gaseous ZnMe(PMe3), name: methyl(trimethylphosphine)zinc
functional: ωB97M-V//ωB97X-D3(BJ)
remark: not checked against measurements
adiabatic electron affinity (anion is a weakly bound complex of fragments): 0.76 eV

gaseous AlMe2(CH2tBu), name: dimethyl(neopentyl)aluminium
functional: ωB97M-V//ωB97X-D3(BJ)
remark: not checked against measurements; the ion is at best metastable
EA_adiab: -0.13 eV
negative-ion vertical detachment energy: 0.65 eV